With r2SCAN, we obtain for Ca₂Ir₄Ga₃Sn [P4̄m2, no. 115] a lattice parameter a of 4.284 angstrom and a c lattice constant of 10.35 angstrom.
With PBEsol, we obtain for Ag substituting for Au in BaMgAu2Ga [I-4m2] (1 in 10) a substitutional energy of 0.85 eV.